Simulation summary

Compound  Symmetry  Functional  ε1 at 633 nm  Optical dielectric constant (imaginary part, 633 nm)
rhombohedral Au12 Cu5 Sr2  R-3m  r2SCAN  -10  8.8
SrPd2Bi3  C2/m  r²SCAN+rVV10  -7.3  19
monoclinic Au1 Sb2 Sc1  Cm  r2SCAN  -8.7  22
cubic Cu1 Ir1 Sc1 Y1  F-43m  r2SCAN  -0.45  12
hexagonal Al3 Ca3 Ge2 Pt1  P-62m  r2SCAN  6.8  19
BaIn5  P6/mmm  r2SCAN  -20  17
cubic Au3 Sb1  Pm-3m  r2SCAN  -12  24
monoclinic Bi1 Rh1 Sr1  P2_1/m  r²SCAN+rVV10  5.8  17